Calculated properties

Compound, Space group, Case, Theory, Remark, Result
BrPZn₂, R3m, -, PBE+D3(BJ), -, compression modulus 37 GPa
Nb₄Ru₅Ti, P4/mmm, -, WC, -, computed energy gap 0.00 eV
Hf3SiO8, Immm, Imm2 order, DFT (PBE), doubtful: it includes the strain energy of another functional's geometry, ΔE vs. Immm order 0.006 meV per atom
CdPbSSe, P3m1, -, r2SCAN meta-GGA, -, E_f -0.59 eV atom⁻¹